| crystal | system | functional | remark | equilibrium charge state for any Fermi level position in the Ge gap [e] |
|---|---|---|---|---|
| O dangling bond (backed by one Ge) near the interface of GeO2 on Ge(001) | d_int = 5.0 Å (in a-GeO2, from interface #2) | r²SCAN | one site in one model; shallow levels aren't counted | -1 |